Computed values

When NH₃ on CH₂CHCH₂-precovered Ir(111) (1.9 CH₂CHCH₂/nm²) (lateral cell area: 1.03 nm²) is calculated with rev-vdW-DF2 (remark: this method missed its lab check on clean surfaces), the adsorption energy, with more negative values meaning stronger binding is -0.97 eV and the adsorption energy relative to that on the clean surface (positive = destabilized) is 0.33 eV.
When CH₄ on CH₃-precovered Rh(211) (7.5 CH₃/nm²) (lateral cell area: 1.07 nm²) is calculated with RPBE//rev-vdW-DF2 (remark: the same calculation in rev-vdW-DF2 missed its lab check on clean surfaces), the adsorption energy, with more negative values meaning stronger binding is 0.05 eV and the adsorption energy relative to that on the clean surface (positive = destabilized) is -0.09 eV.